First-principles data

Crystal, Symmetry, Case, Functional, Remark, Result
H-terminated Si(111) (one H per surface Si atom), -, "etch step (*Si)3Si(OH) + H2O(g) → (*Si)2Si(OH)2 + *SiH (H2O breaking the Si-Si back bond), in-plane cell area of 1.15 nm²", transition-state theory on HSE06-D3(BJ)//r2SCAN+rVV10, r2SCAN+rVV10 missed its lab check on barriers, "base-10 logarithm of the reaction rate in s⁻¹ per unoccupied site, starting from the gaseous reactant at 1 Torr and 25 °C -24.6; base-10 logarithm of the reaction rate in s⁻¹ per unoccupied site, starting from the gaseous reactant at 1 Torr and 250 °C -13.2; base-10 logarithm of the reaction rate in s⁻¹ per unoccupied site, starting from the gaseous reactant at 1 Torr and 600 °C -7.0; log10 of the rate constant in s⁻¹ for passage from the adsorbed state through the TS at 25 °C -21.2; log10 of the rate constant in s⁻¹ for passage from the adsorbed state through the TS at 250 °C -7.1; log10 of the rate constant in s⁻¹ for passage from the adsorbed state through the TS at 600 °C 0.4"
α-cristobalite SiO2(101) with 4.9 single silanols per nm², -, "N atom (in C7H20HfN3; bonded to H, C and Hf; accepting an H bond from O) of the adsorbed product of the step O-Hf(NEtMe)3* + MeNH2 → O-Hf(NHMe)(NEtMe)2* + HNEtMe (earlier: Hf(NEtMe)4 binds at O-H and loses NEtMe as HNEtMe), coverage 0.61 per nm²", HSE06 ΔSCF on r2SCAN+rVV10 geometries, not checked against measurements; the product may have lower forms, core-level N 1s binding-energy shift (relative to N bonded to 2 H and C in gaseous MeNH2) -1.76 eV
Rh2Si, "Pnma, orthorhombic", V_RhV_Si, r2SCAN + transition-state theory with r2SCAN vibrations, this method missed its lab check on diffusion in compounds; a lower path may exist, log10 of the defect diffusion coefficient along the b axis in cm²/s at 300 °C -11.4
In3AlAs4, "P-43m, cubic", "Fe on the Al site, alloy with ordered site occupancies", r2SCAN+rVV10 with HSE06 band edges, this method missed its lab check on levels, "E_ZPL (hole capture, initial charge -1) 0.84 eV; lattice relaxation energy for hole capture by the -1 charge state 0.07 eV; emission FWHM at 300 K for hole capture in charge state -1 0.14 eV"
rutile-type TiO2 with 1 substitutional Be on the Ti sublattice and 2 interstitial H per 16-formula-unit cell, -, "lowest-energy configuration found, relaxed to zero stress, space group P1, parent rutile axes with a ≤ b", PBEsol on r2SCAN+rVV10 geometries, this method missed its lab check; the rutile cell is partly reconstructed; the rutile cell can't hold a distortion that may lower it, high-frequency dielectric constant along a 6.63; ε_∞ along b 6.72; c-axis electronic dielectric constant 7.82
SiH3Cl/Mo(321), -, -, rev-vdW-DF2, "this method missed its lab check on binding energies; some starts fell apart, so it may be short-lived", "harmonic ΔG_ads at 200 °C, 10 Pa -1.11 eV; harmonic ΔG_ads at 300 °C, 10 Pa -0.86 eV; harmonic ΔG_ads at 400 °C, 10 Pa -0.61 eV"
bare Pt(111), -, "etch step HF(g) → F (on 1 Pt) + H (on 1 Pt) (HF breaking its H-F bond), 1.07 nm² cell", RPBE//r2SCAN+rVV10, not checked against measurements; its electronic state is in doubt, "adsorption energy of the reactant in the initial state, negative when bound 0.05 eV; reaction energy from the separated reactants to the product 0.74 eV"
cobalt disilicide, "Fm-3m, cubic", "freestanding [100]-oriented nanowire, 1.2 nm in diameter,, 48 atoms/cell, cell formula Co16Si32", RPBE on rescaled r2SCAN geometries, not checked against measurements, formation energy per atom relative to the parent bulk crystal at 0 K 0.458 eV/atom; (E − E_bulk)/A at 0 K (A the nominal surface area) 1.71 J/m^2